Calculated properties

Formula	Space group	System	measured	Functional	Calculated band gap [eV]
Ga2BN3	R3	-	-	GGA-PBEsol	2.6
TaCrRu2N4	P3m1, #156	-	-	GGA-PBEsol	0.0
EuSe	Fm-3m	-	band gap 1.8 eV (298 K)	GGA-PBE	0.0
dimagnesium carbide	Fm-3m, #225	ε_[001] = -1.2%, uniaxial	-	PBE0@PBE	2.0
BiSbSe3	-	nanosheet	-	HSE06 hybrid DFT	1.2
Ta2Mo3C5	P-6m2	-	-	revTPSS	0.0
molybdenum disulfide	-	nanosheet	-	HSE06@PBE	2.4
YInSi2O7	C2, #5	-	-	HSE06@PBE	5.2